compound & space group & system & method & calculated band gap [eV] \\
\hline
Lu$_2$C$_2$N$_4$O & C2/c & same cell size and shape as La$_2$C$_2$N$_4$O & r2SCAN0 & 5.35 \\
PS$_2$ & C2 & same cell size and shape as AsS$_2$ & r2SCAN0 & 3.55 \\
Hg$_2$SeTe & P$\bar{4}$m2 & - & r2SCAN meta-GGA & 0.00 \\
MgV5O12 & C2 & +2% uniaxial strain along [100] & HSE06 hybrid DFT & 1.29 \\
MgSr$_2$Cl$_6$ & C2/m & - & GGA-PBEsol & 4.25 \\
GaInAg$_2$Pt$_4$ & P4/mmm & -1% (001) biaxial strain & r2SCAN meta-GGA & 0.00 \\
Al$_4$AgCoRu$_3$ & Fmm2 & +1.2% (001) biaxial strain & HSE06 hybrid DFT & 0.00 \\
Pb$_2$BaTe$_2$Se & Immm & same cell size and shape as SrPb$_2$Te$_2$Se & GLLB-SC & 2.11 \\